DFT results

With RPBE//rev-vdW-DF2, we obtain for the reaction Ru(chd)(CO)3* → Ru(CO)3* + chd* on Ru(10-15) precovered with 5.9 CO per nm² (1.69 nm² cell, chd: 1,3-cyclohexadiene) (remark: the barrier may be far too high, as the path may not begin at the reactant's lowest pose; the clean surface was searched harder than the layer; it binds differently on the clean surface; DFT didn't follow the whole path; the clean surface's value is doubtful) an energy of the transition state less that on the clean surface, both relative to the gas of 2.09 eV.

Calculations on *MoBr4 → *MoBr3 + *Br on Mo(110) predosed with hydrogen to 10.7 atoms nm⁻² (in-plane cell area 1.12 nm²) with optB88-vdW//rev-vdW-DF2 (remark: the same calculation in rev-vdW-DF2 missed its lab check on clean surfaces' barriers; the clean surface's value is doubtful) yield an energy of the transition state less that on the clean surface, both relative to the gas of 2.02 eV.

With rev-vdW-DF2, we obtain for the reaction SiH2I2* → SiH2I* + I* on Si-terminated NiSi2(111) precovered with 15.6 Ni per nm² (1.15 nm² cell) (remark: this method missed its lab check on clean surfaces' barriers; it binds differently on the clean surface) an energy of the transition state less that on the clean surface, both relative to the gas of -2.29 eV.

With r²SCAN+rVV10//rev-vdW-DF2, we obtain for the decomposition of surface-bound RhH(CO)4 to surface-bound Rh(CO)4 and H on Rh(111) with 7.9 coadsorbed CO per nm² (in-plane cell area 1.01 nm²) (remark: the same calculation in rev-vdW-DF2 missed its lab check on clean surfaces' barriers; the clean surface was searched harder than the layer; only an estimate, as no saddle converged; the slab's lower magnetic state isn't used; the clean surface's value is doubtful) an energy of the transition state less that on the clean surface, both relative to the gas of 1.16 eV.

With optB88-vdW//rev-vdW-DF2, we obtain for the elementary step SiH4* → SiH3* + H* on δ-phase Ni2Si(100) in the b < a < c axis setting (Ni termination) with Si pre-adsorbed at 13.4 per nm² (in-plane cell area 1.05 nm²) (remark: the same calculation in rev-vdW-DF2 missed its lab check on clean surfaces' barriers; the surface itself rearranges; it binds differently on the clean surface) an energy of the transition state less that on the clean surface, both relative to the gas of 1.83 eV.

With r²SCAN+rVV10//rev-vdW-DF2, we obtain for TiF4* + H* → TiF3* + HF* on Si-terminated C54-TiSi2(111) at a precoverage of 17.6 H/nm² (in-plane cell area 1.36 nm²) (remark: the same calculation in rev-vdW-DF2 missed its lab check on clean surfaces' barriers; the layer has a lower arrangement that the search missed; the barrier may be too high, as the path starts above the reactants' lowest state; the surface itself rearranges; the layer rearranges into a higher form than its reference, and a lower one may exist; the search may have missed a lower arrangement of the layer; may include a further rebuilding of the surface; a lower path, on which other bonds change too, may exist; the clean surface's value is doubtful; the barrier may be too low, as DFT didn't follow the whole path; it binds differently on the clean surface) an energy of the transition state less that on the clean surface, both relative to the gas of 1.42 eV.

With r²SCAN+rVV10//rev-vdW-DF2, we obtain for the surface reaction SiH3Cl_ad → SiH2Cl_ad + H_ad on Si-terminated WSi2(112) (tetragonal phase) in the presence of 6.4 coadsorbed Br per nm² (in-plane cell area 1.24 nm²) (remark: the same calculation in rev-vdW-DF2 missed its lab check on clean surfaces' barriers; the layer has a lower arrangement that the search missed; the surface itself rearranges; the layer rearranges into a higher form than its reference, and a lower one may exist; the clean surface's value is doubtful; it binds differently on the clean surface) an energy of the transition state less that on the clean surface, both relative to the gas of 0.87 eV.

Calculations on the reaction Cu(dmap)2* → Cu(dmap)* + dmap* on Al-terminated θ-CuAl2(001) precovered with 2.7 CH3CH(CH2)CH3 per nm² (1.83 nm² cell, dmap: 1-dimethylamino-2-propoxide) with rev-vdW-DF2 (remark: this method missed its lab check on clean surfaces' barriers; the surface itself rearranges; the layer rearranges into a higher form than its reference, and a lower one may exist; the search may have missed a lower arrangement of the layer; it binds differently on the clean surface; the clean surface's value is doubtful) yield an energy of the transition state less that on the clean surface, both relative to the gas of 0.64 eV.

With optB88-vdW//rev-vdW-DF2, we obtain for the elementary step SiCl3OH* → SiCl2OH* + Cl* on the Si termination of Mo3Si(110) at 11.8 nm⁻² O precoverage (in-plane cell area 1.35 nm²) (remark: the same calculation in rev-vdW-DF2 missed its lab check on clean surfaces' barriers; the layer has a lower arrangement that the search missed; the surface itself rearranges; the clean surface's value is doubtful) an energy of the transition state less that on the clean surface, both relative to the gas of 0.54 eV.

With optB88-vdW//rev-vdW-DF2, we obtain for the surface reaction SiH2Cl2(ads) → SiHCl2(ads) + H(ads) on Co/Si-terminated CoSi(100) initially covered with CO at 3.4 per nm² (in-plane cell area 1.17 nm²) (remark: the same calculation in rev-vdW-DF2 missed its lab check on clean surfaces' barriers; the clean surface's value is doubtful) an energy of the transition state less that on the clean surface, both relative to the gas of -0.11 eV.

Calculations on the reaction Ni(dmap)2* + H* → Ni(dmap)* + Hdmap* on Ni/Si-terminated NiSi(111) precovered with 2.6 H per nm² (1.54 nm² cell, Hdmap: 1-dimethylamino-2-propanol, dmap: 1-dimethylamino-2-propoxide) with rev-vdW-DF2 (remark: this method missed its lab check on clean surfaces' barriers; the barrier may be far too high, as the path may not begin at the reactant's lowest pose; the clean surface's value is doubtful; the barrier may be too low, as DFT didn't follow the whole path; the clean surface was searched harder than the layer; the clean surface's cell may differ in width) yield an energy of the transition state less that on the clean surface, both relative to the gas of 0.36 eV.

Calculations on the reaction Ir(C2H4)2(acac)* → Ir(C2H4)(acac)* + C2H4* on Ir(111) precovered with 5.0 C2H5 per nm² (1.61 nm² cell, acac: acetylacetonate) with r²SCAN+rVV10//rev-vdW-DF2 (remark: the same calculation in rev-vdW-DF2 missed its lab check on clean surfaces' barriers; DFT didn't follow the whole path; it binds differently on the clean surface; the clean surface's value is doubtful) yield an energy of the transition state less that on the clean surface, both relative to the gas of 3.55 eV.

With RPBE//rev-vdW-DF2, we obtain for Al(CH3)2Cl* → Al(CH3)2* + Cl* on Al-terminated RuAl(100) with 2.5 EtCp nm⁻² preadsorbed (in-plane cell area 1.61 nm²) (remark: the saddle has no imaginary mode on a rigid slab; the layer rearranges into a higher form than its reference, and a lower one may exist; the search may have missed a lower arrangement of the layer; the clean surface's cell may differ in width; it binds differently on the clean surface; the top lies below the separated reactants or products) an energy of the transition state less that on the clean surface, both relative to the gas of 1.34 eV.

With RPBE//rev-vdW-DF2, we obtain for the reaction Si3H8* → SiH3SiH2* + SiH3* on Si-terminated tetragonal MoSi2(112) precovered with 3.6 (Cp) per nm² (in-plane cell area 1.65 nm²) (remark: the barrier may be too high, as the path starts above the reactants' lowest state; the layer rearranges into a higher form than its reference, and a lower one may exist; the search may have missed a lower arrangement of the layer; the clean surface's cell may differ in width) an energy of the transition state less that on the clean surface, both relative to the gas of 1.89 eV.

With r²SCAN+rVV10//rev-vdW-DF2, we obtain for the reaction Si3H8* + Cl* → SiH3SiH2SiH2* + HCl* on Ru/Si-terminated CsCl-type RuSi(110) precovered with 7.2 Cl per nm² (in-plane cell area 0.97 nm²) (remark: the same calculation in rev-vdW-DF2 missed its lab check on clean surfaces' barriers; the barrier may be too high, as the path starts above the reactants' lowest state; the layer rearranges into a higher form than its reference, and a lower one may exist; the barrier may be too low, as DFT didn't follow the whole path; the clean surface was searched harder than the layer; it binds differently on the clean surface) an energy of the transition state less that on the clean surface, both relative to the gas of 4.00 eV.

Calculations on the reaction SiH2I2* → SiHI2* + H* on Si-terminated CoSi2(111) precovered with 0.7 iPr-dad per nm² (1.49 nm² cell, iPr-dad: 1,4-diisopropyl-1,4-diazabutadiene) with RPBE//rev-vdW-DF2 (remark: the saddle is mainly another motion than the bond's breaking; the clean surface's cell may differ in width; the clean surface's value is doubtful) yield an energy of the transition state less that on the clean surface, both relative to the gas of 0.14 eV.